Computed values

The F_i–S_O pair in monoclinic HfO2 [P21/c] (charge +1, on the O site with 3 Hf at 2.04 to 2.14 Å, atom: Hf with 6 O at 2.07 to 2.23 Å, 1 F at 2.16 Å and 1 S at 2.93 Å, 2.2 Å from the defect) was studied in PBEsol ΔSCF on r²SCAN geometries (remark: such values missed their lab check, which had only other elements; the frozen core may make Hf's shifts 10 to 20% too large), where its binding-energy shift of the Hf 4f photoemission peak from its position in the defect-free material equals 0.36 eV. A Hf atom (bonded to 7 O at 2.03 to 2.22 Å; 6.1 Å into the amorphous Hf0.5Zr0.5O2 from the interface) in a stack of all-amorphous Hf0.5Zr0.5O2-on-SiO2 stack was studied in HSE06 ΔSCF (remark: atoms' shifts narrowly missed their lab check; one small model of the interface; the frozen core made Hf's shifts 21% too large in test molecules), where its Hf 4f core-electron binding energy shift (ΔCEBE), with the a-Hf0.5Zr0.5O2 interior average set to zero equals -0.14 eV.